| Compound | Case | Theory | Remark | Result |
|---|---|---|---|---|
| clean (111) facet of Cu | reaction Ru(chd)(CO)3 → Ru(chd)(CO)2* + CO* (Ru(chd)(CO)3 = tricarbonyl(1,3-cyclohexadiene)ruthenium), supercell area 0.88 nm², p_gas = 10 Pa | transition-state theory on optB88-vdW//r2SCAN+rVV10 | r2SCAN+rVV10 missed its lab check on sticking probabilities; a lower, reacted state exists; the product can fall back, so it assumes a further step that takes 1 s | base-10 logarithm of the per-site net rate in s⁻¹ at 150 °C, assuming no competing reactions 0.2; base-10 logarithm of the per-site net rate in s⁻¹ at 250 °C, assuming no competing reactions -2.6; base-10 logarithm of the per-site net rate in s⁻¹ at 350 °C, assuming no competing reactions -4.4; base-10 logarithm of the per-site net rate in s⁻¹ at 450 °C, assuming no competing reactions -5.7 |
| clean (110) facet of W | reaction WCl5 → WCl4* + Cl* at a full inhibitor layer of aniline (bound by aniline → C6H6N* + ½ H2; 2.7 per nm²), less one molecule per cell,, supercell area 1.48 nm², p_gas = 10 Pa | transition-state theory on rev-vdW-DF2//r2SCAN+rVV10 | not checked against measurements; an upper limit; with estimated vibrations | base-10 logarithm of the per-site net rate in s⁻¹ at 250 °C, assuming no competing reactions 4.1; base-10 logarithm of the per-site net rate in s⁻¹ at 400 °C, assuming no competing reactions 4.0; base-10 logarithm of the per-site net rate in s⁻¹ at 550 °C, assuming no competing reactions 4.0 |